{"compound": "CdMg2S2Se", "space_group": "Cmc21", "method": "GGA-PBEsol", "softest optical mode frequency at q = 0 (negative if unstable) [cm-1]": 49.53, "mean high-frequency relative permittivity": 4.979, "directionally averaged lattice thermal conductivity κL at 300 K [W/(m·K)]": 5.862, "Tr(κL)/3 at 300 K with zero isotopic mass variance [W/(m·K)]": 5.995, "directionally averaged long-wavelength refractive index": 2.231}
{"compound": "PdPtRu2", "space_group": "P4/mmm, No. 123", "method": "r2SCAN meta-GGA", "softest optical mode frequency at q = 0 (negative if unstable) [cm-1]": 117.4}
{"compound": "AlLiPtTi", "space_group": "F-43m, No. 216", "method": "MACE-MPA-0 (machine-learned potential)", "softest optical mode frequency at q = 0 (negative if unstable) [cm-1]": 187.1}
{"compound": "delafossite CuAlO2", "space_group": "R-3m", "system": "+1.5% biaxial strain in the (10-10) plane", "method": "GGA-PBEsol", "softest optical mode frequency at q = 0 (negative if unstable) [cm-1]": 155.5, "directionally averaged lattice thermal conductivity κL at 300 K [W/(m·K)]": 52.60, "lattice thermal conductivity perpendicular to the c axis at 300 K [W/(m·K)]": 46.63, "lattice thermal conductivity in the c direction at 300 K [W/(m·K)]": 64.55, "Tr(κL)/3 at 300 K with zero isotopic mass variance [W/(m·K)]": 53.32, "observed": "unstrained CuAlO2 (delafossite, R-3m): thermal conductivity 3.5 W/(m K) (298 K), thermal conductivity 3.5 W/(m K) (298 K, bulk material)"}
{"compound": "Ta2Zr5", "space_group": "I4/mmm, No. 139", "method": "r2SCAN meta-GGA", "softest optical mode frequency at q = 0 (negative if unstable) [cm-1]": 53.11}
{"compound": "MoN3Y", "space_group": "Pmc2_1, No. 26", "method": "GGA-PBEsol", "softest optical mode frequency at q = 0 (negative if unstable) [cm-1]": 99.13, "mean high-frequency relative permittivity": 10.37, "directionally averaged long-wavelength refractive index": 3.220}
{"compound": "MgS3Se3Zn5", "space_group": "P3m1, No. 156", "system": "-1.2% biaxial strain in the (0001) plane", "method": "GGA-PBEsol", "softest optical mode frequency at q = 0 (negative if unstable) [cm-1]": 29.89, "mean high-frequency relative permittivity": 6.255, "directionally averaged long-wavelength refractive index": 2.501, "Δn (ne − no)": -0.006}
{"compound": "Mg5SSeTe3", "space_group": "R3m, No. 160", "method": "PET-MAD-S 1.6 (machine-learned potential)", "softest optical mode frequency at q = 0 (negative if unstable) [cm-1]": 29.89}
{"compound": "BaPdSi2Sn", "space_group": "I4mm, No. 107", "system": "+4.5% shear strain between [001] and [110]", "method": "r2SCAN meta-GGA", "softest optical mode frequency at q = 0 (negative if unstable) [cm-1]": 85.84}
{"compound": "Mo3NbW", "space_group": "R3m, No. 160", "method": "HSE06 hybrid DFT", "softest optical mode frequency at q = 0 (negative if unstable) [cm-1]": 180.1}
{"compound": "AgW5", "space_group": "Cmmm, No. 65", "system": "+2% biaxial strain in the (001) plane, other dimensions held", "method": "r2SCAN meta-GGA", "softest optical mode frequency at q = 0 (negative if unstable) [cm-1]": -51.44}
{"compound": "AsCa4ClSe2", "space_group": "I4/mmm, No. 139", "method": "PET-MAD-S 1.6 (machine-learned potential)", "softest optical mode frequency at q = 0 (negative if unstable) [cm-1]": 88.15, "directionally averaged lattice thermal conductivity κL at 300 K [W/(m·K)]": 6.076, "lattice thermal conductivity perpendicular to the c axis at 300 K [W/(m·K)]": 7.007, "lattice thermal conductivity in the c direction at 300 K [W/(m·K)]": 4.214, "Tr(κL)/3 at 300 K with zero isotopic mass variance [W/(m·K)]": 6.210}
{"compound": "AuBiMg", "space_group": "P3m1, No. 156", "method": "PET-OMat-S (machine-learned potential)", "softest optical mode frequency at q = 0 (negative if unstable) [cm-1]": 38.01}
{"compound": "NbRu6Si4W", "space_group": "I4/mmm, No. 139", "method": "r2SCAN meta-GGA", "softest optical mode frequency at q = 0 (negative if unstable) [cm-1]": 44.81}
{"compound": "CdHg4Te8Zn3", "space_group": "R3m, No. 160", "method": "Stillinger-Weber (force field)", "softest optical mode frequency at q = 0 (negative if unstable) [cm-1]": 15.00}
{"compound": "Al6NiPtRh4", "space_group": "I4/mmm, No. 139", "method": "PET-OMat-S (machine-learned potential)", "softest optical mode frequency at q = 0 (negative if unstable) [cm-1]": 84.02}
{"compound": "AlGeKO4", "space_group": "I-4, No. 82", "system": "on the lattice of KAlSiO4", "method": "SevenNet-0+D3(BJ) (machine-learned potential)", "softest optical mode frequency at q = 0 (negative if unstable) [cm-1]": 103.0}
{"compound": "SrYAgSSe2", "space_group": "Cmcm", "method": "r2SCAN meta-GGA", "softest optical mode frequency at q = 0 (negative if unstable) [cm-1]": 54.47, "directionally averaged lattice thermal conductivity κL at 300 K [W/(m·K)]": 1.573, "Tr(κL)/3 at 300 K with zero isotopic mass variance [W/(m·K)]": 1.582}
{"compound": "RuPt2AuAl2", "space_group": "P-4m2", "method": "PET-MAD-S 1.6 (machine-learned potential)", "softest optical mode frequency at q = 0 (negative if unstable) [cm-1]": 77.53}
{"compound": "MgS2Se2Zn3", "space_group": "Pm, No. 6", "method": "PET-MAD-S 1.6 (machine-learned potential)", "softest optical mode frequency at q = 0 (negative if unstable) [cm-1]": 59.96}
{"compound": "Ba4CdTe5", "space_group": "I4/mmm", "system": "on the lattice of Ba4SrTe5", "method": "PET-OMat-S (machine-learned potential)", "softest optical mode frequency at q = 0 (negative if unstable) [cm-1]": -84.23}
{"compound": "Ga4AlPAs4", "space_group": "R3m", "system": "-2.25% biaxial strain in the (0001) plane", "method": "r2SCAN meta-GGA", "softest optical mode frequency at q = 0 (negative if unstable) [cm-1]": 47.87}
{"compound": "Cl2F2V", "space_group": "P2/c, No. 13", "system": "at 3 GPa", "method": "rVV10", "softest optical mode frequency at q = 0 (negative if unstable) [cm-1]": 73.05}
{"compound": "RuCo4Al5", "space_group": "P4/mmm", "method": "GGA-PBEsol", "softest optical mode frequency at q = 0 (negative if unstable) [cm-1]": 99.83, "phonon-limited in-plane resistivity ρab at 300 K [micro-ohm cm]": 7.242, "phonon contribution to the c-axis resistivity at 300 K [micro-ohm cm]": 7.803, "total EPC strength λ": 0.095, "conduction-electron mean free path at 300 K [nm]": 35.77}